First-principles data

Rb2VI3F in Immm
functional: PBEsol
remark: without LO-TO splitting
ω_max(Γ): 304 cm^-1

Mo2ZrHf3N6 in P-6m2
functional: r2SCAN
density: 11.24 g/cm^3
average nearest-neighbour interatomic distance: 2.210 angstrom
unit-cell edge length a: 3.048 angstrom
c: 16.58 angstrom
average of the 6 shortest interatomic distances from the Mo site: 2.183 angstrom

Ga2In2As3Sb in Amm2
functional: r2SCAN
average volume per atom: 27.1 Å³/atom

rutile vanadium dioxide in P42/mnm, at 2.5 GPa
functional: PBEsol
DOS within ~0.2 eV of EF: 0.499 states/eV per atom
spin polarization around the Fermi energy: 79.19 %
largest local spin magnetic moment μ_spin: 0.852 μB

Ga2Ru in Fddd, +1.5% biaxial strain in the (001) plane
functional: HSE06
calculated bandgap: 0.69 eV
lab value: unstrained Ga2Ru (Fddd): optical gap = 0.85 eV (298 K)

NiAu4Cd in P4/mmm
functional: r2SCAN
DOS within ~0.2 eV of EF: 0.436 states/eV per atom

Ga4In3Sb7 in R3m
functional: PBEsol
G_VRH: 24.23 GPa
E_VRH: 61.96 GPa
elastic stiffness constant C11: 81.04 GPa
elastic stiffness constant C12: 30.61 GPa
elastic stiffness constant C13: 26.47 GPa
elastic stiffness constant C33: 90.67 GPa

FeCo2 in C2/c
functional: PBEsol
shortest Co–neighbor distance in the first coordination shell: 2.441 angstrom
distance from Co to its farthest first-shell neighbor: 2.502 angstrom

CsIrS2 in P-3m1
functional: SevenNet-l3i5 (machine-learned potential)
softest optical mode frequency at q = 0 (negative if unstable): 46.99 cm^-1

ZnCo2TiGe2 in P-3m1
functional: LDA
average volume per atom: 12.7 Å³/atom

Mg2AlBiO6 in R3
functional: PBEsol
average volume per atom: 10.7 Å³/atom

Bi2As2STe5 in R3m
functional: r2SCAN+rVV10
unit-cell edge length a: 4.163 angstrom
c: 59.63 angstrom
density: 6.891 g/cm^3
average nearest-neighbour interatomic distance: 2.902 angstrom

Tl4H4Te3Se in P1
functional: SevenNet-l3i5+D3(BJ) (machine-learned potential)
heat of formation: -0.02 eV/atom

Cd4SnTe5 in R-3m, on the lattice of Pb4SnTe5
functional: r2SCAN
softest optical mode frequency at q = 0 (negative if unstable): -59.06 cm^-1

Ga2Ag2S3Te in C2, +0.75% biaxial strain in the (010) plane
functional: PET-OMat-S (machine-learned potential)
average volume per atom: 24.4 Å³/atom

CdZnSeTe in I212121
functional: HSE06
calculated bandgap: 1.56 eV